Simulation summary

[WC] orthorhombic BaSrMg5Ag5 in Pmmm, No. 47: theoretical VBM–CBM gap = 0.00 eV